At the DFT (r2SCAN) level, Mg2NiIn3 (Cmcm) shows a mean Bader basin volume (Mg) of 7.5 Å³, a mean Bader basin volume (Ni) of 23.1 Å³ and a mean Bader basin volume (In) of 30.3 Å³.
According to DFT (r2SCAN), LiReO$_4$ (P$\bar{1}$, triclinic) has a mean Bader basin volume (Li) of 3.2 Å³, a mean Bader basin volume (Re) of 11.7 Å³ and a mean Bader basin volume (O) of 17.4 Å³.
According to DFT (r2SCAN), Sc$_4$Rh$_2$PdSn (R$\bar{3}$m, rhombohedral) has a mean Bader basin volume (Sc) of 10.9 Å³, a mean Bader basin volume (Rh) of 25.9 Å³, a mean Bader basin volume (Pd) of 23.9 Å³ and a mean Bader basin volume (Sn) of 27.6 Å³.
At the r2SCAN+rVV10 level, C$_{22}$H$_{10}$F$_8$ (P2$_1$/c, monoclinic) shows a mean Bader basin volume (C) of 9.5 Å³, a mean Bader basin volume (H) of 6.4 Å³ and a mean Bader basin volume (F) of 14.7 Å³.
At the DFT (r2SCAN) level, ZnSnP$_2$ (P$\bar{4}$m2, tetragonal) shows a mean Bader basin volume (Zn) of 14.7 Å³, a mean Bader basin volume (Sn) of 22.0 Å³ and a mean Bader basin volume (P) of 26.8 Å³.
According to r2SCAN+U, NiV$_5$(PO$_4$)$_6$ (P1, triclinic) has a mean Bader basin volume (Ni) of 8.7 Å³, a mean Bader basin volume (V) of 8.3 Å³, a mean Bader basin volume (P) of 2.8 Å³ and a mean Bader basin volume (O) of 14.8 Å³.
According to DFT (r2SCAN), Wadsley–Roth Nb$_9$VO$_{25}$ has a mean Bader basin volume (Nb) of 9.3 Å³, a mean Bader basin volume (V) of 7.3 Å³ and a mean Bader basin volume (O) of 15.0 Å³.
According to DFT (r2SCAN), Y6Zn2S3 (C2/m) has a mean Bader basin volume (Y) of 19.3 Å³, a mean Bader basin volume (Zn) of 34.7 Å³ and a mean Bader basin volume (S) of 27.2 Å³.